HSE06-D3(BJ)//r2SCAN+rVV10 gives the etch step Cl2(g) → Cl (held as an anion, near the surface but with no covalent bond to it) + Cl (on its neighbour Si and a further Ge), with the surface's Si-Ge parted (the first reaction of Cl2 near the Si-Si back bond of (*Ge)(*Si)SiCl2; once the site has reacted with 1 Cl2) on Si0.5Ge0.5(100)-(2×1), with one Cl on each dimer atom (1.22 nm² cell) (remark: r2SCAN+rVV10 missed its lab check on barriers; a higher saddle may lie on the way; another bond may react more easily; includes the strain of a crowded layer; one random arrangement of the alloy) a ΔE‡ relative to the adsorbed state of 0.85 eV, an E_TS relative to the separated reactants of 0.63 eV, a reverse reaction barrier of 0.16 eV and an overall activation energy, taken as the largest climb from any state to a later one of 0.85 eV. HSE06 on r2SCAN geometries predicts that an In atom (with a share of the trapped electrons; neighbours O at 2.06, 2.15 and 2.15 Å; nearest metal In at 2.74 Å; 4.9 Å from the defect) at interstitial H (charge -1; as a hydroxyl; nearest metals Zn at 2.5 Å, In at 2.5 Å, In at 2.7 Å, In at 2.8 Å and In at 3.0 Å) in a-In–Ga–Zn–O with cation ratio In:Ga:Zn = 4:1:1 (remark: such values missed their lab check, which had only other elements; a learned potential made the glass; metals trap two of the electrons, and in HSE06 such forms are almost never as stable as charge +1; includes a lasting rearrangement of the glass) has a ¹¹⁵In NMR quadrupolar coupling parameter C_Q of -363 MHz and an electric-field-gradient (EFG) asymmetry η of 0.65. rev-vdW-DF2 predicts that SiH4/Si-terminated NiSi2(111) with an Ni precoverage of 15.6 nm⁻² (in-plane cell area 1.15 nm²) has a Bader net charge Q_ads of 0.00 e, an adsorption-induced work function change of -0.02 eV and a highest-frequency harmonic mode of the adsorbate of 2057 cm⁻¹. rev-vdW-DF2 gives an ordered monolayer of the thiol C12H23F3S (R-SH → RS* + ½ H2, R = 12,12,12-trifluorododecyl) on pristine TiN(100) (packing density 3.74 molecules/nm², 1 per supercell) (remark: this kind of calculation missed its lab check) a height of the monolayer's topmost atom above that of the uncoated surface, excluding hydrogen atoms of 12.5 Å. HSE06 ΔSCF on r2SCAN geometries predicts that a silicon dopant on a lanthanum site neighboring an aluminum dopant on a lanthanum site in hexagonal La2O3 in P-3m1, No. 164 (charge -1, atom: Si with 3 O at 1.72 to 1.79 Å, part of the defect) (remark: such values missed their lab check; the frozen core may make Si's shifts 10 to 20% too large) has a Si 2p binding energy minus that of silicon substituting for lanthanum in charge state +1 of -1.57 eV. ωB97M-V/SMD//B3LYP-D4 gives the aqueous cleavage of the Al-Sb bond of AlCl2(H2O)-SbH2 (a cluster model of AlSb) by HBr (3 further explicit waters, etchant at 1 mol/L, its parts already together, direct path with no adduct) (remark: this method missed its lab check; the metal has fewer neighbors than in many solids, so may react far more easily than its film; the metal may hold too few waters; ωB97M-V's barriers on metals are below measured ones) a free energy of activation ΔG_act (25 °C, max. rise from reactants or any prior minimum) of 56.6 kJ mol⁻¹ and a log₁₀(k_TST/s⁻¹) per bond (25 °C, [preassociated etchant] = 1 M) of 2.9. r2SCAN predicts that an O atom (bonded to 3 Ga; 3.20 Å from the defect) at interstitial H (charge +1; as a hydroxyl; nearest metals Ga at 2.4 Å, Ga at 2.4 Å, Ga at 2.5 Å, Ga at 2.9 Å and Zn at 3.1 Å) in amorphous Ga-Zn-O with Ga:Zn = 5:1 (remark: not checked against measurements; a learned potential made the glass; without the cell's charged background, about 0.2 eV higher per unit of positive charge; with the core hole its sign may differ) has an O 1s BE shift (initial state only) vs. mean O BE of the defect-free film of 1.16 eV and an initial-state chemical shift of the O 1s XPS binding energy from the same atom's defect-free value of 0.07 eV. r2SCAN gives palladium at an interstitial site in rutile GeO2 in P4_2/mnm, No. 136 (remark: the spin is unsure; a lower state may be missing) a Pd local moment for q = +1 (PAW sphere) of 0.64 Bohr magnetons.